DFT results

RPBE//r²SCAN+rVV10 gives the reaction H(g) → H(surface) on H-covered GaAs(110) at a coverage of 1.5 H atoms/nm², starting from the clean surface (in-plane supercell area: 1.35 nm2) (remark: r2SCAN+rVV10 missed its lab check on metals) a mean differential reaction energy over the range from zero to this coverage of -2.20 eV. RPBE//r²SCAN+rVV10 predicts that the reaction N(surface) + 3/2 F2(g) → 3 F(surface) + 1/2 N2(g) on GaN(0001), with three F for every four top Ga atoms, after replacing 5.7 N per nm² by 3 F each (1.05 nm² cell) (remark: not checked against measurements; a rebuilt layer, which a real surface needn't reach; the polar slab has an unscreened field) has a mean differential reaction energy over the range from zero to this coverage of -8.83 eV.